When gaseous RuCl2Br (name: bromodichlororuthenium) is calculated with ωB97M-V//ωB97X-D3(BJ), the contribution of ruthenium 4d atomic orbitals to the molecular orbital that loses an electron on vertical ionization is 82 %, the contribution of ruthenium 5s atomic orbitals to the molecular orbital that loses an electron on vertical ionization is 9 %, the contribution of bromine 4p atomic orbitals to the molecular orbital that loses an electron on vertical ionization is 5 % and the rms radius of the orbital vacated by ionization without geometry relaxation is 1.2 Å.

We ran ωB97M-V//ωB97X-D3(BJ) on gaseous RuO2Br (name: bromodioxoruthenium) and found that its contribution of ruthenium 4d atomic orbitals to the molecular orbital that loses an electron on vertical ionization is 64 %, its contribution of oxygen 2p atomic orbitals to the molecular orbital that loses an electron on vertical ionization is 20 %, its contribution of ruthenium 5s atomic orbitals to the molecular orbital that loses an electron on vertical ionization is 10 %, its contribution of bromine 4p atomic orbitals to the molecular orbital that loses an electron on vertical ionization is 4 % and its rms radius of the orbital vacated by ionization without geometry relaxation is 1.3 Å.